dried amorphous SiO2, with strained, exposed Si and 1.4 free OH per nm², reaction O-H* + SiMe3(NMe2) → O-SiMe3* + HNMe2 (SiMe3(NMe2) = (dimethylamino)trimethylsilane), 1.45 nm² cell | ωB97M-V//r2SCAN+rVV10 (remark: r2SCAN+rVV10 missed its lab check on barriers; one patch of a glass that a learned potential made; the slab has a lower form) | Ea from the adsorbed state: 1.43 eV | transition-state energy referenced to the reactants at infinite separation: -0.50 eV
low-density non-crystalline InGaZnO4 (mass density 4.75 g/cm³), O atom (bonded to 2 In and 1 Ga; 3.24 Å from the defect) at an O vacancy (charge 0; the missing O was bonded to 1 In, 1 Ga and 1 Zn; nearest metals In at 1.7 Å, Ga at 1.7 Å, Zn at 2.4 Å, Ga at 3.0 Å and Zn at 3.7 Å) | HSE06 on r2SCAN geometries (remark: such values missed their lab check; a learned potential made the glass) | electric quadrupole coupling constant C_Q of the O-17 nucleus: 5.43 MHz
o-hafnia (space group No. 29), pair made of N on the O site and the O vacancy, most stable geometry for each charge state | HSE (remark: the supercell may bias an open shell's anisotropy; a charge isn't stable at this strain; not checked against measurements) | Fermi level above EV at which the stable charge state changes between +1 and 0, with +2% biaxial strain in the (001) plane: 4.057 eV